* Al$_2$O$_3$/Al$_{0.25}$Ga$_{0.75}$N(0001) stack, Al atom (bonded to 5 O at 1.83 to 1.97 Å; 1.7 Å into the amorphous Al2O3 from the interface at the Ga face (0001) of Al0.25Ga0.75N) in a stack: HSE06 ΔSCF (remark: atoms' shifts narrowly missed their lab check; one small model of the interface; the glass has partly ordered; the frozen core made Al's shifts 12% off in test molecules; includes this model's interface dipole) Al 2p binding energy shift relative to the average inside the Al$_{0.25}$Ga$_{0.75}$N layer 1.56 eV
* gas-phase dissociation MoCl3(NEt2)⁻ → MoCl3⁻ + NEt2: ωB97M-V//ωB97X-D3(BJ) (remark: not checked against measurements) fragmentation energy at 0 K 2.55 eV
* otherwise H-covered Si(001)-2×1, with one As atom in the nearest like top site that isn't bonded to the site, reaction Si2H6(g) → SiH3* + SiH3* (dissociative adsorption) at the two atoms of one dimer (bare Si and bare Si), no H on As, 2.36 nm² cell: RPBE//r2SCAN+rVV10 (remark: r2SCAN+rVV10 missed its lab check on barriers) activation energy from the adsorbed state 0.53 eV, E$_{TS}$ − E(separated reactants) 0.65 eV, energy barrier of the reverse step 2.56 eV, overall activation energy, largest rise from any state to a later one 0.65 eV
* gaseous HfPh(OMe)3, name: trimethoxo(phenyl)hafnium: ωB97X-D3(BJ) energy of zero-point vibrations 5.853 eV
* 4H-SiC (P63mc), interstitial N, 4H polytype, charge 0, spin 1/2, about Cs symmetry, nucleus: Si with 1 N at 1.71 Å and 3 C at 1.84 to 1.91 Å, 2.52 Å from the atom with the most spin, mean of 2 alike: r2SCAN on HSE06 geometries net spin within the atom's Voronoi cell 0.023 electrons
* a 4-atom Zn cluster on Si(111), with one H on each top Si atom, lowest heaped or upright form: r2SCAN+rVV10 minimum Zn–Zn distance within the cluster 2.57 Å, nearest-neighbour distance to surface H 2.65 Å, Bader charge transfer from the cluster to the support (positive when the cluster loses electrons) 0.07 e, total Hirshfeld spin moment of the cluster 0.0 μB, cluster–substrate binding energy excluding the relaxation of the detached cluster (positive = bound) 0.31 eV
* hydrogen interstitial (H_i) in low-density amorphous InGaZnO$_4$, density 5.53 g/cc, 168-atom sample no. 2: HISS (remark: a learned potential made the glass; not checked against measurements) depth of the (+1/-1) level below the conduction band edge with each charge state at its most stable site and only the hydride counted at -1 -0.53 eV, +1/-1 transition level depth below the conduction band edge, from the global-minimum site of each charge state -0.32 eV
* gaseous GaMe(OH), name: hydroxo(methyl)gallium: B2GP-PLYP-D3(BJ)//ωB97X-D3(BJ) (remark: not checked against measurements) VIE 7.70 eV, adiabatic ionisation potential (AIP) 6.68 eV, EA (vertical) 0.95 eV, adiabatic EA 1.30 eV, negative-ion vertical detachment energy 1.54 eV